DFT results

[GGA-PBEsol] NbPtS4, two-dimensional (2D) nanosheet, isotropic in-plane strain of +2.4% (remark: doubtful: the average over energy may be far from the value at the Fermi level itself, and can even change the other way): DOS near EF (about ±0.2 eV) = 0.579 states/eV per atom
[PBE+D3(BJ)] Bi2Sb2S3Te3 (space group Cm, no. 8), uniaxial strain ε = -1.5% along [010]: first-shell Bi bond distance (max.) = 3.205 Å, average transverse strain = 0.490 %
[PBEsol+D3(BJ)] InSbS3 (space group C2/m, no. 12) (remark: doubtful: it includes the strain energy of another functional's geometry): E_form = -0.53 eV per atom
[GGA-PBEsol] Ru2GeSi (space group Pmc2_1, no. 26): E_form = -0.41 eV per atom
[r2SCAN+rVV10] dilithium peroxide (space group P4_2/mmc, no. 131) (remark: doubtful: it includes the strain energy of another functional's geometry): E_form = -1.24 eV per atom; vs observed: Li2O2 (hexagonal, P63/mmc): formation enthalpy -636 kJ/mol
[GGA-PBE] Ba2GaTaO6 (space group P4/mmm, no. 123) (remark: doubtful): direction-averaged hole mass mh (harmonic mean) = 1.480 mₑ
[GGA-PBE] MgGeO2 (space group C2/m): electron effective mass = 0.79 mₑ
[rev-vdW-DF2] PtPdSe4 (space group P2_1/c, no. 14), (001)-plane biaxial strain: +2%: lattice constant a = 5.904 Å, cell parameter along the b axis = 6.042 Å, c-axis lattice parameter = 7.241 Å, D_calc = 7.938 g/cc, average nearest-neighbor distance = 2.468 Å, d_min(Se–first shell) = 2.453 Å